DFT results

formula, symmetry, case, theory, remark, result
diamond cubic Si, Fd-3m, "Mg on Si's site, in its lowest form at each charge", HSE, -, "Ω_rel at q = 0 11.7 Å^3; slope of the defect formation energy versus biaxial strain in the (001) plane (tensile positive) for charge state 0 -90 meV/%; minimum ∂E_form/∂ε over orientations, uniaxial tension along [110] with lateral relaxation, charge state 0 -67 meV/%; strain derivative of the defect formation energy for uniaxial stress along [110] (tensile strain positive), charge state 0, maximum over defect orientations -17 meV/%"
CF2C(O)CHC(CF3)O* → CF3C(O)CHC(CF)O* + F* on Ru(0001), -, -, r²SCAN+rVV10//rev-vdW-DF2, the same calculation in rev-vdW-DF2 missed its lab check, Ea from the adsorbed reactant 0.43 eV
carbon occupying one selenium site in a single layer of 2H-WSe2 in vacuum with both in-plane lattice constants expanded by 4%, -, -, HSE, not checked against measurements, formation energy when neutral (from graphite and solid Se) 3.45 eV
amorphous gallium-zinc oxide (5:1 Ga:Zn), -, "O vacancy (charge +1; the missing O was bonded to 2 Ga and 1 Zn; nearest metals Ga at 1.8 Å, Ga at 2.1 Å, Zn at 2.4 Å, Ga at 2.8 Å and Ga at 3.2 Å)", LAK on r²SCAN geometries, not checked against measurements; a learned potential made the glass; this form is never the stable one in HSE06, "standard deviation σ of the entire In, Ga and H hyperfine pattern in ESR 101.6 mT; standard deviation σ of the entire In, Ga and H hyperfine pattern in ESR after removing the nucleus with the largest contribution 11.2 mT; normalized participation ratio of the spin density (~170-atom cell) 0.041"
"Si-Si bond scission (Si cluster model: Si(SiH3)F2-SiH3, etchant: HF + CH3COOH, solvent: water)", -, "3 additional explicit water molecules, 1 M preassociated etchant, associative pathway", LC-ωPBE-D3(BJ)/SMD//B3LYP-D4, this method missed its lab check, "ΔG of the reactant complex vs. separated reactants (25 °C) 18.7 kJ/mol; ΔG_TS1 vs. isolated reactants (Si–F bond making plus 2 H transfers, T = 25 °C) 22.0 kJ/mol; ΔG(INT1, adduct) at 25 °C relative to separated reactants 8.9 kJ/mol; free energy of intermediate 2, with the bond cleaved and a new group on the centre, relative to the isolated reactants at 25 °C 89.7 kJ/mol; ΔG(separated reactants → product complex) at 25 °C -98.3 kJ/mol"
"initially bare Al(111), after adsorbing 3.6 F per nm²", -, "reaction 1/2 F2(g) → F(surface), 0.83 nm² cell", r²SCAN+rVV10, "this method missed its lab check; a rebuilt layer, which a real surface needn't reach", average reaction energy from zero to this coverage -4.39 eV; mean differential reaction energy over the coverage step from 1.2 per nm² to this coverage -4.48 eV
SiH2I⁻ + H dissociation channel of electron attachment to an isolated SiH3I molecule, -, -, ωB97M-V//ωB97X-D3(BJ), not checked against measurements, 0 K thermochemical limit for the reaction 1.57 eV
clean (100) facet of TiN, -, "ordered monolayer of the phosphonic acid C6H7O3P (R-PO(OH)2 → RPO3H* + ½ H2, R = phenyl), coverage 4.48 molecules nm⁻², 2 per surface cell", rev-vdW-DF2, -, average number of bonds formed with the substrate 2 per molecule; mean bond length between adsorbate O and surface Ti 2.07 Å
alpha-Al2O3, R-3c, "Y on Al's site, charge +1, spin 1/2, about C1 symmetry, nucleus: Al with 6 O at 1.84 to 1.98 Å, 1.88 Å from the atom with the most spin", HSE, the isotropic part lacks core polarization, principal ²⁷Al hyperfine coupling of smallest magnitude -15.8 MHz; intermediate-magnitude principal value of the ²⁷Al hyperfine tensor -18.2 MHz; largest-magnitude principal value of the ²⁷Al hyperfine tensor -18.8 MHz
wurtzite Zn0.67Mg0.33O with 4.17% Na on the cation sublattice compensated by V_O on 2.08% of O sites, -, "zero stress, single Zn30Mg16Na2O47 SQS, lowest-energy unconstrained switching path found, 48 f.u. reversed", r²SCAN, not checked against measurements; its saddle is one of uniform reversal, energy barrier for polarization reversal 46.2 meV per formula unit
reaction Ti(N(CH3)2)* + H* → Ti* + HN(CH3)2* on Al-terminated γ-TiAl(110), -, -, rev-vdW-DF2, "the saddle is only one stage's, and another may be higher; DFT didn't follow the whole path", "TS Ti···N distance (bond cleavage) 2.93 Å; nitrogen-hydrogen distance in the activated complex (bond being formed) 1.03 Å; absolute value of the transition-state imaginary frequency, frozen slab 74 1/cm; transition-state net Bader charge of the adsorbate 0.42 e; ZPE(TS) − ZPE(reactant state) 0.15 eV"
SiH4 adsorbed on α-cristobalite SiO2(101) with 4.9 F per nm², -, "coverage 0.61 per nm², intact", ωB97M-V//r²SCAN+rVV10, not checked against measurements, "E_slab+ads − E_slab − E_ads,free -0.22 eV"
amorphous InGaZnO_x (In/Ga/Zn molar ratio 4/2/3), -, "O atom (bonded to 2 In and 2 Ga at 1.88 to 2.44 Å), defect-free, melt-quenched sample 5", r²SCAN, such values missed their lab check; a learned potential made the glass, C_Q (e²qQ/h) of ¹⁷O 4.67 MHz; EFG tensor asymmetry 0.57
SiI2/C54-TiSi2(111) (Si-terminated), -, -, detailed balance with unit sticking on rev-vdW-DF2, "this method missed its lab check on binding energies; some starts fell apart, so it may be short-lived", common logarithm of the desorption rate coefficient k_des in s⁻¹ at 200 °C -5.4; common logarithm of the desorption rate coefficient k_des in s⁻¹ at 300 °C -1.5; common logarithm of the desorption rate coefficient k_des in s⁻¹ at 400 °C 1.2
InLa2Ni2, P4/mbm, relaxed using the r2SCAN functional, r²SCAN, -, "ballistic-limit conductance per cross-sectional area, current crossing the (001) plane 0.505 ×10¹⁵ S/m²; ballistic-limit conductance per cross-sectional area, current crossing the (100) plane 0.423 ×10¹⁵ S/m²; ballistic-limit conductance per cross-sectional area, current crossing the (110) plane 0.439 ×10¹⁵ S/m²; ballistic-limit conductance per cross-sectional area, current crossing the (101) plane 0.510 ×10¹⁵ S/m²; ballistic-limit conductance per cross-sectional area, current crossing the (111) plane 0.510 ×10¹⁵ S/m²"
beta-trisilicon tetranitride, -, "antisite Si on the N sublattice (SiN), charge -1, C1 but nearly Cs symmetry, atom: the defect's Si, with 3 Si as neighbours", r²SCAN, -, "largest wavenumber from the one-atom partial Hessian (rest of the lattice frozen) 550 1/cm; middle principal Einstein frequency of the atom with the rest of the lattice held fixed 434 1/cm; ν̃_E (softest axis, all other atoms fixed) 349 1/cm"